First-principles data

Crystal & Symmetry & Functional & Result \\
\hline
CaPuBr6 & R-3 & r2SCAN+U & Pu-projected spin moment magnitude from a calculation with spin-orbit coupling 3.85 Bohr magnetons; net spin magnetic moment including spin–orbit interaction 3.86 μB per formula unit \\
C22H36MnN6O12 & P-1 & r2SCAN+rVV10 & average volume of nitrogen atoms by Bader partitioning 12.4 Å^3; average volume of hydrogen atoms by Bader partitioning 5.4 Å^3; average volume of manganese atoms by Bader partitioning 10.7 Å^3; average volume of carbon atoms by Bader partitioning 7.5 Å^3; average volume of oxygen atoms by Bader partitioning 17.2 Å^3 \\
Y3Zr4 & P63/m & r2SCAN meta-GGA & average volume of yttrium atoms by Bader partitioning 22.7 Å^3; average volume of zirconium atoms by Bader partitioning 30.1 Å^3 \\
Mg$_{2}$ZnAl$_{2}$ & P4/mbm, #127 & r2SCAN meta-GGA & average QTAIM charge of Mg 1.49 e; average QTAIM charge of Zn -1.55 e; average QTAIM charge of Al -0.72 e \\
Cr$_{2}$Pu$_{5}$S$_{12}$ & C2/m, #12 & r2SCAN meta-GGA & m$_{e}$* at 12° from [10$\bar{1}$] 8.7 m0; m$_{e}$* at 20° from [101] 14 m0; electron m* (∥ b) 18 m0 \\
Na$_{3}$Gd(CO$_{3}$)$_{3}$ & Ama2, #40 & r2SCAN meta-GGA & heat of formation -2.14 eV/atom \\
Ti$_{2}$MnPt & P4/mmm, #123 & r2SCAN meta-GGA & volume 15.2 Å3/atom \\
Hf$_{4}$NbIr$_{3}$ & I4/mmm, #139 & r2SCAN meta-GGA & shear modulus of elasticity 76.6 GPa; modulus of elasticity in tension 204 GPa; transverse contraction ratio 0.33; D$_{calc}$ 16.3 g cm⁻³; B 201 GPa; universal anisotropy factor A$_{U}$ 0.10 \\
Fr$_{2}$AuBr$_{7}$ & I4/mmm, #139 & r2SCAN+rVV10 & energy above the ground-state hull 0.0 meV/atom; D$_{calc}$ 5.50 g cm⁻³; ΔH$_{f}$ (incl. SOC) -0.965 eV/atom \\
InTeSe$_{3}$ & P2$_{1}$/m, #11 & r2SCAN+rVV10 & reflectance at 450 nm 46 %; reflectance at 550 nm 47 %; reflectance at 633 nm 48 %; reflectance at 650 nm 48 % \\
γs-Li$_{2}$FeSiO$_{4}$ & - & HSE06 hybrid DFT & maximum absolute local magnetic moment on Fe (atomic-sphere integration) 3.33 Bohr magnetons \\
Ac3Ru2O10 & C2/m & r2SCAN meta-GGA & volume 14.0 Å3/atom \\
K2CmF6 & Immm & r2SCAN meta-GGA & electron effective mass for density of states calculations 6.2 m0; conduction-band effective DOS at 300 K 3.9e+20 cm^-3; energy distance to the bottom of the conduction band of opposite spin 2.90 eV; effective mass (holes) 9.2 m0; m$_{dh}$* 7.0 m0; valence band effective density of states N$_{v}$ at 300 K 4.6e+20 cm^-3 \\
C6H11Cl5OZr & P-1 & r2SCAN+rVV10 & heat of formation -0.69 eV/atom \\
Ba3Ir2O7 & I4/mmm & r2SCAN meta-GGA & volume 14.4 Å3/atom \\
InBr$_{2}$Cl & Cm, #8 & r2SCAN+rVV10 & EFG tensor eigenvalue V$_{zz}$ for In -0.92 ×10²¹ V/m²; η of the EFG at In 0.93; In quadrupolar coupling magnitude 17.2 MHz; frequency of the uppermost In NQR line 2.65 MHz; EFG tensor eigenvalue V$_{zz}$ for Cl -12.5 ×10²¹ V/m²; η of the EFG at Cl 0.57 \\